A C atom (bonded to 2 H and 2 C; C-C 1.51 to 1.52 Å) of intact adsorbed BuNH2 on bare W(110) (coverage 0.88 per nm²) was studied in r²SCAN on r²SCAN+rVV10 geometries, where its Bader charge on C in the ground state equals 0.04 e, its net Bader charge of the core-ionized carbon atom, core-hole charge included equals -1.08 e and its increase in the adsorbate's Bader electron population with the core hole (an overestimate of the charge transfer) equals 0.39.